Simulation summary

KRuTeO6 (11-20) [P312], film thickness 10.4 Å | DFT (r2SCAN) (remark: not the ground state) | conduction band minimum below the vacuum level 6.04 eV
K2NaScF6, thin (100)-oriented layer, approx. thickness 12 Å, Cl instead of the outermost F | DFT (PBEsol) | conduction band minimum below the vacuum level 3.14 eV
Rb2AgNbS4, thin (010)-oriented layer, approx. thickness 14 Å, Te instead of the outermost S | hybrid DFT (HSE06) | conduction band minimum below the vacuum level 3.30 eV
Cu2ZnSnSeTe3 [Cm], (010) surface, 4.2 Å film | DFT (PBEsol) | conduction band minimum below the vacuum level 4.49 eV
GaNbO4 (110) [Pnc2], film thickness 8.5 Å | hybrid DFT (HSE06) | conduction band minimum below the vacuum level 4.61 eV
BaFeO6I (11-20) [P312], film thickness 5.2 Å | r²SCAN+rVV10 (remark: not the ground state) | conduction band minimum below the vacuum level 5.35 eV
SrScCuSSe2 (110) [Cmcm], film thickness 3.7 Å | DFT (r2SCAN) | conduction band minimum below the vacuum level 3.67 eV
Mg2Cd3Se2Te3 [Imm2], (100) surface, 8.9 Å film | SCAN+rVV10 (remark: doubtful: the cells may differ in a second way, such as a distortion that only some of them made, so their differences needn't come from the stated change) | conduction band minimum below the vacuum level 3.86 eV
NaMg2InSe4 (100) [I-42m], film thickness 6.2 Å | HISS | conduction band minimum below the vacuum level 3.72 eV
In2TeS4 (100) [I4/m], film thickness 10.9 Å | DFT (r2SCAN) | conduction band minimum below the vacuum level 4.59 eV
CaZnAs (010) [C2/m], film thickness 4.2 Å | TM | conduction band minimum below the vacuum level 2.81 eV
Li2HfCl6, Br dopant on a Cl site (BrCl) in a sheet, 1 out of 24 | hybrid DFT (HSE06) | conduction band minimum below the vacuum level 3.42 eV